Task: estimate the SCAN+rVV10 result for Ag1 Cd3 La2 (space group No. 187).
Answer: density of states within about 0.2 eV of the Fermi energy 0.648 states/eV per atom

Task: estimate the HSE06 result for Au1 Nb1 (space group No. 51) (on the lattice of NbPt).
Answer: density of states within about 0.2 eV of the Fermi energy 0.533 states/eV per atom

Q: What does r2SCAN give for In5Ni (space group P4/mmm) (on the lattice of Mg5Ni)?
A: The density of states within about 0.2 eV of the Fermi energy is 0.378 states/eV per atom.

Q: What does LDA give for Be5 Cu1 (space group No. 216) (on the lattice of Be5Pd)?
A: The density of states within about 0.2 eV of the Fermi energy is 0.156 states/eV per atom.